Computed values

C$_{8}$H$_{14}$NO$_{7}$V (space group P$\bar{1}$) by r2SCAN+rVV10 shifted to the HSE06 gap → n (λ = 589 nm, E at 4° to c) 1.66, refractive index at 589 nm in a direction 53° from the a axis 1.69, refractive index at 589 nm for light polarized at 35° to b 1.93